Calculated properties

* CF2 adsorbed on the clean Nb(110) surface, coverage 0.81 per nm², reacted: split into CF (on Nb) and F (on Nb), 1 C-F bond opened: vdW-DF2 (remark: the same calculation in r2SCAN+rVV10 missed its lab check; other products may be lower) E_ads for reactive adsorption from the gas phase (negative if exothermic) -5.14 eV
* trimethylchlorosilane adsorbed on clean TaC(100), coverage 0.78 per nm², reacted: split into SiC3H9 (on C and Ta) and Cl (on Ta), 1 Si-Cl bond opened: rev-vdW-DF2 (remark: the same calculation in r2SCAN+rVV10 missed its lab check; other products may be lower) E_ads for reactive adsorption from the gas phase (negative if exothermic) -1.15 eV
* SiH2(NEt2)2 adsorbed on hydroxylated β-Ga2O3(010), with 5.8 terminal OH and 5.8 bridging OH per nm², coverage 0.49 per nm², reacted: split into SiC8H21N2 (on O) and H (on Ga), 1 Si-H bond opened: r2SCAN+rVV10 (remark: not checked against measurements; other products may be lower) E_ads for reactive adsorption from the gas phase (negative if exothermic) -1.42 eV
* Hf(NEtMe)4 adsorbed on fluorinated rutile SnO2(110), with 4.7 terminal F and 4.7 bridging F per nm², coverage 0.58 per nm², reacted: its Hf on 2 F, rearranged, and in the adsorbate 1 N-N bond formed: RPBE-D3//r2SCAN+rVV10 (remark: not checked against measurements; electrons probably enter the slab's conduction band, so it's sensitive to the cell and method; depends on the slab's thickness; other products may be lower) E_ads for reactive adsorption from the gas phase (negative if exothermic) -3.60 eV
* adsorbed O3 on Ge(110):H with every surface Ge site bearing one H, coverage 0.74 per nm², reacted: split into O2 (on Ge) and O (on Ge), 1 O-O bond opened: r2SCAN+rVV10 (remark: not checked against measurements; other products may be lower) E_ads for reactive adsorption from the gas phase (negative if exothermic) -4.66 eV
* HBr adsorbed on the clean m-ZrO2(001) surface, coverage 0.93 per nm², reacted: split into Br (on Zr) and H (on O), 1 Br-H bond opened: HSE06-D3//r2SCAN+rVV10 (remark: not checked against measurements; the surface is metastable, as it has a lower form) E_ads for reactive adsorption from the gas phase (negative if exothermic) -3.19 eV
* NF3 on clean InP(110), coverage 0.68 per nm², reacted: split into N (on In and P), 2 × F (on P) and F (on In), 3 F-N bonds opened: RPBE-D3//r2SCAN+rVV10 (remark: the same calculation in r2SCAN+rVV10 missed its lab check; other products may be lower) E_ads for reactive adsorption from the gas phase (negative if exothermic) -7.43 eV
* TaCl5 adsorbed on bare wurtzite ZnO(10-10), coverage 0.75 per nm², reacted: split into TaCl3 (on O and Zn) and 2 × Cl (on Zn), 2 Ta-Cl bonds opened: r2SCAN+rVV10 (remark: not checked against measurements; other products may be lower) E_ads for reactive adsorption from the gas phase (negative if exothermic) -4.06 eV
* SiMe3(NMe2) adsorbed on GaAs(110), with one OH on each top Ga and one H on each top As, coverage 0.74 per nm², reacted: SiC5H16N (with H from the surface, unbound): rev-vdW-DF2//r2SCAN+rVV10 (remark: not checked against measurements; the surface is metastable, as it has a lower form; other products may be lower) E_ads for reactive adsorption from the gas phase (negative if exothermic) -1.45 eV
* Ta(NtBu)(NEt2)3 adsorbed on Si(100)-(2×1), with one F on each dimer atom, coverage 0.42 per nm², reacted: TaC16H39N4F (with F from the surface, on Si): rev-vdW-DF2//r2SCAN+rVV10 (remark: not checked against measurements; other products may be lower) E_ads for reactive adsorption from the gas phase (negative if exothermic) -1.25 eV
* HBr on the SrO-terminated, hydroxylated tetragonal SrTiO3(001) surface (3.3 nm⁻² OH bridging two Sr atoms, 3.3 nm⁻² lattice OH), coverage 0.83 per nm², reacted: split into Br (on Sr) and H (on O), 1 Br-H bond opened: HSE06-D3//r2SCAN+rVV10 (remark: not checked against measurements; the real surface's reconstruction is left out; the surface is metastable, as it has a lower form; other products may be lower) E_ads for reactive adsorption from the gas phase (negative if exothermic) -2.44 eV
* acetylacetone (enol) adsorbed on GaN(0001), with H on three in four of the top Ga atoms, coverage 0.95 per nm², reacted: C5H9O2 (with H from the surface, on Ga): rev-vdW-DF2//r2SCAN+rVV10 (remark: not checked against measurements; the slab has an unscreened polarization field; other products may be lower) E_ads for reactive adsorption from the gas phase (negative if exothermic) -1.69 eV
* CO adsorbed on amorphous Si3N4 with 4.3 F and 4.3 NH per nm², coverage 0.86 per nm², reacted: its C on 1 N and 1 Si, inserted into a surface bond, and in the surface 1 Si-N bond opened: RPBE-D3//r2SCAN+rVV10 (remark: not checked against measurements; one small patch, and a learned potential made the glass; the surface is metastable, as it has a lower form; other products may be lower) E_ads for reactive adsorption from the gas phase (negative if exothermic) -0.39 eV
* Hf(NMe2)4 adsorbed on bare anatase TiO2(001), coverage 0.78 per nm², reacted: split into HfC6H18N3 (on O and Ti) and C2H6N (on Ti), 1 Hf-N bond opened: rev-vdW-DF2//r2SCAN+rVV10 (remark: not checked against measurements; the real surface's reconstruction is left out; the surface is metastable, as it has a lower form; other products may be lower) E_ads for reactive adsorption from the gas phase (negative if exothermic) -4.56 eV
* XeF2 adsorbed on bare bixbyite In2O3(111), coverage 0.56 per nm², reacted: split into XeF (on O) and F (on In), 1 Xe-F bond opened: RPBE-D3//r2SCAN+rVV10 (remark: not checked against measurements; other products may be lower) E_ads for reactive adsorption from the gas phase (negative if exothermic) -1.73 eV
* WCl5 adsorbed on the clean Ti(0001) surface, coverage 0.84 per nm², reacted: split into WCl4 (on Ti) and Cl (on Ti), 1 W-Cl bond opened: vdW-DF2 (remark: the same calculation in r2SCAN+rVV10 missed its lab check; other products may be lower) E_ads for reactive adsorption from the gas phase (negative if exothermic) -8.24 eV
* atomic N adsorbed on AlN(10-10), with one NH2 on each top Al and one H on each top N, coverage 1.08 per nm², reacted: N2H2 (with NH2 from the surface, on Al): ωB97M-V//r2SCAN+rVV10 (remark: not checked against measurements; other products may be lower) E_ads for reactive adsorption from the gas phase (negative if exothermic) -2.37 eV
* SiMe3(NMe2) adsorbed on α-cristobalite SiO2(101) with 4.9 OCH3 per nm², coverage 0.61 per nm², reacted: split into SiC3H9 (on O) and C3H9N (with CH3 from the surface, unbound), 1 Si-N bond opened: r2SCAN+rVV10 (remark: not checked against measurements; other products may be lower) E_ads for reactive adsorption from the gas phase (negative if exothermic) -1.70 eV
* RuO4 on bare TiN(111) (Ti termination), coverage 1.08 per nm², reacted: split into Ru (on Ti) and 4 × O (on Ti), 4 Ru-O bonds opened: r2SCAN+rVV10 (remark: this method missed its lab check; the slab's magnetism is unchecked; the slab's magnetism is probably much exaggerated; other products may be lower) E_ads for reactive adsorption from the gas phase (negative if exothermic) -19.87 eV
* H2O2 adsorbed on the clean Ni(111) surface, coverage 1.20 per nm², reacted: split into 2 × OH (on Ni), 1 O-O bond opened: RPBE (remark: the same calculation in r2SCAN+rVV10 missed its lab check; other products may be lower) E_ads for reactive adsorption from the gas phase (negative if exothermic) -3.27 eV
* SiMe3Cl adsorbed on hydroxylated α-Al2O3(1-102), with 4.1 terminal OH and 4.1 bridging OH per nm², coverage 0.82 per nm², reacted: split into SiC3H9 (on O) and Cl (on Al), 1 Si-Cl bond opened: HSE06-D3//r2SCAN+rVV10 (remark: not checked against measurements; other products may be lower) E_ads for reactive adsorption from the gas phase (negative if exothermic) -1.94 eV
* N2O adsorbed on bare Cu(100), coverage 0.99 per nm², reacted: split into N2 (on Cu) and O (on Cu), 1 N-O bond opened: vdW-DF2 (remark: the same calculation in r2SCAN+rVV10 missed its lab check; other products may be lower) E_ads for reactive adsorption from the gas phase (negative if exothermic) -2.66 eV
* Si2Cl6 on clean Si0.5Ge0.5(100)-p(2×2) with buckled dimers, coverage 0.82 per nm², reacted: split into Si2Cl5 (on Ge) and Cl (on Si), 1 Si-Cl bond opened: HSE06-D3//r2SCAN+rVV10 (remark: the same calculation in r2SCAN+rVV10 missed its lab check; one random arrangement of the alloy; other products may be lower) E_ads for reactive adsorption from the gas phase (negative if exothermic) -2.78 eV